[HSE06 on r2SCAN geometries] a-InGaZnO (In:Ga:Zn = 2:1:3), O atom (bonded to 4 Zn; 3.30 Å from the defect) at an O vacancy holding one H (charge -1; as H on metal; the missing O was bonded to 1 Ga and 3 Zn; nearest metals Ga at 1.8 Å, Zn at 1.9 Å, Zn at 2.5 Å, Zn at 2.9 Å and Zn at 3.3 Å) (remark: such values missed their lab check; a learned potential made the glass; it may ionize in a larger cell; metals trap two of the electrons, and in HSE06 such forms are almost never as stable as charge +1): quadrupole coupling C_Q of ¹⁷O = 2.65 MHz
[HSE06 on r2SCAN geometries] amorphous GaZnO_x (Ga/Zn = 5/1), O atom (bonded to 3 Ga; 3.82 Å from the defect) at an O vacancy holding one H (charge +1; as H on metal; the missing O was bonded to 3 Ga; nearest metals Ga at 1.6 Å, Ga at 2.0 Å, Ga at 3.0 Å, Ga at 3.1 Å and Zn at 3.3 Å) (remark: such values missed their lab check; a learned potential made the glass; includes a lasting rearrangement of the glass): quadrupole coupling C_Q of ¹⁷O = 6.21 MHz
[RPBE//rev-vdW-DF2] reaction Si3H8* → SiH3SiH2SiH2* + H* on Si-terminated MnP-type RhSi(011) (axes b < a < c) precovered with 4.4 CH2CHCH2 per nm², periodic surface cell of 1.58 square nanometres (remark: the layer rearranges into a higher form than its reference, and a lower one may exist; the clean surface was searched harder than the layer; it binds differently on the clean surface): energy of the transition state less that on the clean surface, both relative to the gas = 2.53 eV
[r2SCAN ΔSCF on r2SCAN+rVV10 geometries] bare Cu(111) surface, O atom (bonded to C; one of 6 alike) of intact adsorbed dicobalt hexacarbonyl tert-butylacetylene, at a coverage of 0.67/nm² (remark: its lab check passed, but had no case like this; partly dissociated, with a bond stretched by over 18%): core-level O 1s binding energy (from the Fermi level, calibrated to one measured line) = 531.62 eV
[RPBE//rev-vdW-DF2] NHN(a) → N2(a) + H(a) on the Ir(100) facet (remark: not checked against measurements): reaction energy (each species adsorbed separately) = -0.79 eV
[PBEsol] IrAl (CsCl prototype), Σ3 (112)[1-10] symmetric tilt grain boundary, Ag on Ir site, 1 solute atom per 0.88 nm² (remark: not checked against measurements): segregation energy from a substitutional site in bulk IrAl (negative if bound) (most stable site) = -0.67 eV
[r2SCAN] F at the symmetric (11-23)[1-100] tilt GB in Ru (hcp), Ru-site substitution, solute areal density 3.63 nm⁻² (remark: the solute changed the boundary's structure): shortest F-Ru distance = 2.19 Å, Bader charge of the F solute = -0.72 e, expansion normal to the boundary, relative to the clean one = -0.17 Å
[rev-vdW-DF2] inward diffusion of C at the Si/Ti-terminated C54-TiSi2(131) surface, axes chosen so that a < b < c, 1.4 carbon atoms per square nanometre, from its most stable site on the surface to its most stable site down to 2.15 Å below (remark: not checked against measurements; the highest saddle may be that of a move along the surface; the saddle leads to a state with a displaced host atom): overall barrier (without zero-point energy) = 0.57 eV